orthorhombic HfSi<sub>2</sub> (hafnium disilicide) [Fddd] by TPSS -> calculated electronic band gap 0.00 eV [experiment: HfSi2 (Cmcm): band gap = 0 eV (metallic, no gap)]
Pt2SSeTe2 [Pm], -1% biaxial strain in the (001) plane by rev-vdW-DF2 -> cell length a 4.930 Å, unit-cell edge length b 3.863 Å, c lattice constant 6.805 Å, ρ 9.691 g/cm3, mean nearest-neighbor separation 2.568 Å, shortest bond length from S to its first coordination sphere 2.495 Å
ZrGeO4 [Pmn21], +3% biaxial strain in the (100) plane by DFT (r2SCAN) -> calculated electronic band gap 2.27 eV
trigonal ordered MoSe<sub>1.25</sub>Te<sub>0.75</sub> [P3m1], +2.4% biaxial strain in the (0001) plane by HSE06@PBE -> calculated minimum vertical band gap 1.194 eV